{"formula": "ZnHg2Te3", "sg": "I2_12_12_1", "xc": "HSE06", "remark": "doubtful: it includes the strain energy of another functional's geometry", "enthalpy of mixing ΔH_mix from the P6422 end members ZnTe and HgTe [meV/atom]": 10.34}